DFT results

hexagonal CaBaPH (#186); GW (G0W0 from HSE06); calculated energy gap: 3.02 eV
Ca3Li4In2 (C2/m); vdW-DF; calculated energy gap: 0.00 eV
tetragonal PdFe7 (#139); HSE12s; calculated energy gap: 0.00 eV
monoclinic CaBaGeS4 (#11); evGW0@PBEsol; calculated energy gap: 4.09 eV
InNbF8 (Amm2); evGW0@r2SCAN; calculated energy gap: 8.09 eV
monoclinic BaSP2O8 (#12); HSE06; calculated energy gap: 3.68 eV
GaB2N2Sb (Fmm2), on the lattice of GaB2N2As; vdW-DF2 (remark: doubtful: the gap is so narrow that the bands may be crossed or inverted); calculated energy gap: 0.04 eV
orthorhombic NiPtFeSi3 (#25); PBEsol; calculated energy gap: 0.00 eV
hexagonal Ga2Cu2S5 (#194); HSE06; calculated energy gap: 0.00 eV
In6GaN7 (R3), -2.4% uniaxial strain along [1-100]; N12; calculated energy gap: 0.00 eV
monoclinic V2La5O12 (#12), spins ferromagnetic; HSE06; calculated energy gap: 1.46 eV
Cu2Sn2PBi3 (C2); HSE06; calculated energy gap: 0.00 eV
YAgSSe (P21), at 6 GPa; DD-r2SCANH; calculated energy gap: 1.94 eV
rhombohedral SnBi2PtO6 (#146); HSE06; calculated energy gap: 0.00 eV
HfVO4 (I-4m2); r²SCAN; calculated energy gap: 0.00 eV
wurtzite cadmium sulphide, +1% biaxial strain in the (10-10) plane; HSE06@PBE; calculated energy gap: 2.04 eV [experiment: unstrained CdS (P63mc): band gap = 2.4 eV (295 K)]
Sn2Sb2Te3S2 (Cm), -1.5% biaxial strain in the (100) plane; optB88-vdW (remark: doubtful: the cell's symmetry or starting geometry may have kept it from a lower structure); calculated energy gap: 0.00 eV
ZrMoSi (Pnma), +0.75% biaxial strain in the (001) plane; r²SCAN; calculated energy gap: 0.00 eV
monoclinic PdCuAg2K2S4 (#8); PBEsol; calculated energy gap: 0.00 eV
rhombohedral Al6Si5 (#167); HSE06; calculated energy gap: 1.03 eV
tetragonal Sn4Fe (#124), +0.5% biaxial strain in the (001) plane; HSE06; calculated energy gap: 0.00 eV
C6Cl2N2S4 (P21/c), +1.2% biaxial strain in the (001) plane; DD-PBE0; calculated energy gap: 2.08 eV
trigonal Zn5CdSSe5 (#156); HSE06; calculated energy gap: 2.30 eV
Sc2ZrNiCu2Al3 (Amm2), +1.5% biaxial strain in the (100) plane; HSE06; calculated energy gap: 0.00 eV
Rh2O3(III)-type indium(III) oxide; r²SCAN; calculated energy gap: 1.70 eV [experiment: In2O3 (cubic bixbyite, Ia-3): band gap = 2.9 eV (indirect)]
cubic AlNi4U (#216), +3% biaxial strain in the (001) plane; r2SCAN+rVV10; calculated energy gap: 0.00 eV
orthorhombic RuMn (#74); PBEsol; calculated energy gap: 0.00 eV
PF3 (Ama2); QSGW; calculated energy gap: 11.26 eV
orthorhombic AuPt (#65); HSE06; calculated energy gap: 0.00 eV [experiment: Au0.5Pt0.5 (alloy): band gap = 0 eV (metallic, no gap)]
orthorhombic NiNb2 (#65), Cmmm order; PBEsol; calculated energy gap: 0.00 eV
triclinic CuGe2O5 (#2); revPBE0; calculated energy gap: 4.34 eV
orthorhombic CoMo2Ti (#44), spins up-up-down-down; OFR2; calculated energy gap: 0.00 eV